First-principles data

At the HSE06 level, CKO₃Tl (space group C2/c) shows a calculated band gap of 4.5 eV.